Calculated properties

| Crystal | Symmetry | System | Functional | Result | lab value |
|---|---|---|---|---|---|
| MgZn2O3 | I-4m2 | at 5 GPa | r2SCAN | lattice parameter a 3.205 Å; unit cell dimension c 13.39 Å; density 4.906 g/cc; mean NN distance 1.948 Å; min. Zn–1NN distance 1.958 Å; largest Zn–ligand distance in the first coordination shell 1.960 Å | - |
| CaMgYZn intermetallic | P4mm, No. 99 | - | r2SCAN | lattice parameter a 3.597 Å; unit cell dimension c 8.171 Å; density 3.435 g/cc; mean NN distance 3.164 Å | - |
| Ge3SiO8 | Cmmm, No. 65 | - | r2SCAN | lattice parameter a 6.144 Å; b-axis lattice constant 6.165 Å; unit cell dimension c 5.645 Å; density 5.808 g/cc; mean NN distance 1.826 Å | - |
| Sn2GeSi7 | R3m, No. 160 | - | r2SCAN | lattice parameter a 4.022 Å; unit cell dimension c 49.48 Å; density 3.642 g/cc; mean NN distance 2.413 Å | - |
| CdHg3STe3 | Amm2, No. 38 | - | r2SCAN | lattice parameter a 4.525 Å; b-axis lattice constant 9.069 Å; unit cell dimension c 12.82 Å; density 7.128 g/cc; mean NN distance 2.708 Å; min. S–1NN distance 2.622 Å | - |
| GaBAsSb | Pmm2, No. 25 | - | r2SCAN | lattice parameter a 3.810 Å; b-axis lattice constant 3.848 Å; unit cell dimension c 5.597 Å; density 5.610 g/cc; mean NN distance 2.292 Å; min. Sb–1NN distance 2.310 Å | - |
| AuAl intermetallic | P4/nmm, No. 129 | - | r2SCAN | lattice parameter a 3.568 Å; unit cell dimension c 5.266 Å; density 11.09 g/cc; mean NN distance 2.568 Å | AuAl (monoclinic B31, P21/m): density = 10.7 g/cm³ |
| indium manganese oxide InMnO3 | P63/mmc, No. 194 | external pressure of 3 GPa | r2SCAN | lattice parameter a 3.383 Å; unit cell dimension c 11.59 Å; density 6.297 g/cc; mean NN distance 1.972 Å; mean distance between the manganese site and the 5 closest atoms 1.935 Å | - |